ordered Zr0.5Hf0.25Ti0.25O2 (Immm, No. 71) by GGA-PBEsol → ΔH_mix relative to ZrTiO4 (Cmmm) and ZrHfO4 (Cmmm) 2.359 meV per atom